Calculated properties

crystal	symmetry	case	theory	result
L10 NiFe	P4/mmm	(110) surface, 7.1 Å film	DFT-PBE	mean density of states in a window of roughly ±0.2 eV centred on EF 1.118 states/eV per atom; highest spin magnetic moment among all atomic sites 2.930 μB
LaRu3SiSb	P-6m2	-	DFT-PBE	mean density of states in a window of roughly ±0.2 eV centred on EF 0.864 states/eV per atom
BiIn	-	(100)-oriented slab, ~7 Å thick	optB88-vdW	mean density of states in a window of roughly ±0.2 eV centred on EF 0.616 states/eV per atom
(112̄0)-oriented gamma-CMo surface	#187	slab thickness = 10.2 Å	DFT (LDA)	mean density of states in a window of roughly ±0.2 eV centred on EF 0.460 states/eV per atom
NaTl-type LiCd	Fd-3m	(111) surface, 15.5 Å film	DFT-PBEsol	mean density of states in a window of roughly ±0.2 eV centred on EF 0.365 states/eV per atom
(101)-oriented C16 RhZr₂ surface	-	slab thickness = 10.5 Å	WC	mean density of states in a window of roughly ±0.2 eV centred on EF 1.282 states/eV per atom
HfNi2Si2	I4/mmm	-	DFT-r2SCAN	mean density of states in a window of roughly ±0.2 eV centred on EF 0.486 states/eV per atom
(001)-oriented MgPb surface	#51	slab thickness = 10.7 Å	DFT-PBEsol	mean density of states in a window of roughly ±0.2 eV centred on EF 0.418 states/eV per atom